Simulation summary

triclinic C$_{22}$H$_{16}$CoN$_{14}$S$_2$ [#2] by r2SCAN+rVV10 => electrons per atom (filled shells, H 1s) 0.6, band centre from the valence band top (filled shells, H 1s) -7.68 eV, electrons per atom (filled shells, S 3p) 4.4, band centre from the valence band top (filled shells, S 3p) -2.44 eV
Mn6Sn2CN [P4/mmm] by r²SCAN => electrons per atom (filled shells, C 2p) 3.7, band centre from the Fermi level (filled shells, C 2p) -4.43 eV, electrons per atom (filled shells, N 2p) 4.4, band centre from the Fermi level (filled shells, N 2p) -5.81 eV
orthorhombic ScMgCu$_{10}$ [#47] by r²SCAN => electrons per atom (filled shells, Sc 3d) 1.8, band centre from the Fermi level (filled shells, Sc 3d) -2.45 eV, electrons per atom (filled shells, Cu 3d) 9.8, band centre from the Fermi level (filled shells, Cu 3d) -3.22 eV
monoclinic Bi$_2$FePdO$_6$ [#14] by r2SCAN+U => electrons per atom (filled shells, Bi 6s) 1.8, band centre from the valence band top (filled shells, Bi 6s) -9.03 eV, electrons per atom (filled shells, Bi 6p) 1.3, band centre from the valence band top (filled shells, Bi 6p) -4.57 eV, electrons per atom (filled shells, Fe 3d) 5.7, band centre from the valence band top (filled shells, Fe 3d) -6.44 eV
tetragonal Ru$_2$IrGa$_3$ [#123] by r²SCAN => electrons per atom (filled shells, Ru 4d) 7.5, band centre from the Fermi level (filled shells, Ru 4d) -2.07 eV, electrons per atom (filled shells, Ir 5d) 8.1, band centre from the Fermi level (filled shells, Ir 5d) -3.00 eV, electrons per atom (filled shells, Ga 4s) 0.9, band centre from the Fermi level (filled shells, Ga 4s) -7.74 eV
melilite-type Eu$_2$P$_3$N$_7$ by r²SCAN => electrons per atom (filled shells, N 2p) 4.2, band centre from the Fermi level (filled shells, N 2p) -3.44 eV
orthorhombic MnZnGa [#63] by r²SCAN => electrons per atom (filled shells, Mn 3d) 5.8, band centre from the Fermi level (filled shells, Mn 3d) -2.80 eV, electrons per atom (filled shells, Zn 3d) 9.9, band centre from the Fermi level (filled shells, Zn 3d) -7.88 eV, electrons per atom (filled shells, Ga 4s) 1.4, band centre from the Fermi level (filled shells, Ga 4s) -6.96 eV
NiPdTaTe3 [P21/m] by r2SCAN+rVV10 => electrons per atom (filled shells, Ni 3d) 8.9, band centre from the Fermi level (filled shells, Ni 3d) -2.15 eV, electrons per atom (filled shells, Pd 4d) 9.3, band centre from the Fermi level (filled shells, Pd 4d) -3.18 eV, electrons per atom (filled shells, Ta 5d) 4.1, band centre from the Fermi level (filled shells, Ta 5d) -2.87 eV
rhombohedral TlIn$_2$AcBr$_6$ [#146] by r2SCAN+rVV10 => electrons per atom (filled shells, Ac 6d) 1.6, electrons per atom (filled shells, Ac 5f) 0.4, band centre from the valence band top (filled shells, Ac 5f) -2.13 eV, electrons per atom (filled shells, Br 4p) 5.3, band centre from the valence band top (filled shells, Br 4p) -2.19 eV
tetragonal Ca$_2$As$_2$Te [#139] by r2SCAN+rVV10 => electrons per atom (filled shells, As 4s) 1.8, band centre from the Fermi level (filled shells, As 4s) -10.53 eV, electrons per atom (filled shells, As 4p) 3.8, band centre from the Fermi level (filled shells, As 4p) -2.70 eV, electrons per atom (filled shells, Te 5s) 1.9, band centre from the Fermi level (filled shells, Te 5s) -11.06 eV
orthorhombic LaPd$_5$Sb$_2$ [#71] by r²SCAN => electrons per atom (filled shells, Sb 5s) 1.5, band centre from the Fermi level (filled shells, Sb 5s) -10.18 eV, electrons per atom (filled shells, Sb 5p) 3.4, band centre from the Fermi level (filled shells, Sb 5p) -3.88 eV
tetragonal Rh$_4$PtZn$_2$Sn [#123] by r²SCAN => electrons per atom (filled shells, Rh 4d) 8.5, band centre from the Fermi level (filled shells, Rh 4d) -2.49 eV, electrons per atom (filled shells, Pt 5d) 8.9, band centre from the Fermi level (filled shells, Pt 5d) -3.43 eV, electrons per atom (filled shells, Zn 3d) 10, band centre from the Fermi level (filled shells, Zn 3d) -7.24 eV
orthorhombic V$_6$ZnGa [#38] by r²SCAN => electrons per atom (filled shells, Ga 4p) 2.9, band centre from the Fermi level (filled shells, Ga 4p) -2.79 eV
AgInSn2Se6 [C2/c] by r2SCAN+rVV10 => electrons per atom (filled shells, Ag 4d) 9.8, band centre from the valence band top (filled shells, Ag 4d) -3.32 eV, electrons per atom (filled shells, In 5s) 1.0, band centre from the valence band top (filled shells, In 5s) -6.23 eV, electrons per atom (filled shells, In 5p) 1.6, electrons per atom (filled shells, Sn 5s) 1.3
tetragonal Na$_2$GaBS$_4$ [#82] by r²SCAN => electrons per atom (filled shells, Ga 4s) 1.0, band centre from the valence band top (filled shells, Ga 4s) -7.42 eV, electrons per atom (filled shells, Ga 4p) 1.8, electrons per atom (filled shells, B 2p) 2.3, electrons per atom (filled shells, S 3p) 4.7, band centre from the valence band top (filled shells, S 3p) -2.18 eV
BaPuO2 [R-3m] by r2SCAN+U => electrons per atom (filled shells, O 2p) 4.9, band centre from the Fermi level (filled shells, O 2p) -5.13 eV
monoclinic Sr$_3$LaY$_2$Te$_6$ [#12] by r2SCAN+rVV10 => electrons per atom (filled shells, La 5d) 2.3, electrons per atom (filled shells, La 4f) 0.2, band centre from the Fermi level (filled shells, La 4f) -2.55 eV, electrons per atom (filled shells, Y 4d) 2.1, electrons per atom (filled shells, Te 5s) 1.7, band centre from the Fermi level (filled shells, Te 5s) -12.43 eV
C11H10Cl4N2Pd [P-1] by r2SCAN+rVV10 => electrons per atom (filled shells, N 2p) 3.5, band centre from the valence band top (filled shells, N 2p) -5.42 eV, electrons per atom (filled shells, H 1s) 0.7, band centre from the valence band top (filled shells, H 1s) -6.22 eV, electrons per atom (filled shells, Pd 4d) 8.7, band centre from the valence band top (filled shells, Pd 4d) -1.48 eV
tetragonal LaRh$_2$Al$_2$ [#139] by r²SCAN => electrons per atom (filled shells, Al 3p) 1.9, band centre from the Fermi level (filled shells, Al 3p) -3.54 eV
orthorhombic NaPaOS$_2$ [#63] by r²SCAN => electrons per atom (filled shells, S 3p) 4.6, band centre from the valence band top (filled shells, S 3p) -2.23 eV
Sc2PdO [C2/m] by r²SCAN => electrons per atom (filled shells, Sc 3d) 1.6, band centre from the Fermi level (filled shells, Sc 3d) -2.87 eV, electrons per atom (filled shells, Pd 4d) 9.3, band centre from the Fermi level (filled shells, Pd 4d) -3.50 eV, electrons per atom (filled shells, O 2p) 4.9, band centre from the Fermi level (filled shells, O 2p) -5.94 eV
tetragonal Y$_2$Au$_2$Pb [#136] by r²SCAN => electrons per atom (filled shells, Y 4d) 2.1, band centre from the Fermi level (filled shells, Y 4d) -2.69 eV, electrons per atom (filled shells, Au 5d) 9.6, band centre from the Fermi level (filled shells, Au 5d) -5.23 eV, electrons per atom (filled shells, Pb 6s) 1.6, band centre from the Fermi level (filled shells, Pb 6s) -8.82 eV
orthorhombic SrAuNpTe$_3$ [#63] by r2SCAN+rVV10 => electrons per atom (filled shells, Au 5d) 9.8, band centre from the valence band top (filled shells, Au 5d) -4.44 eV, electrons per atom (filled shells, Np 6d) 2.1, electrons per atom (filled shells, Np 5f) 4.3, band centre from the valence band top (filled shells, Np 5f) -0.68 eV, electrons per atom (filled shells, Te 5s) 1.8
monoclinic Ca$_5$PbBr$_{12}$ [#12] by r2SCAN+rVV10 => electrons per atom (filled shells, Pb 6s) 2.0, band centre from the valence band top (filled shells, Pb 6s) -6.21 eV, electrons per atom (filled shells, Pb 6p) 1.4, electrons per atom (filled shells, Br 4p) 5.7, band centre from the valence band top (filled shells, Br 4p) -1.61 eV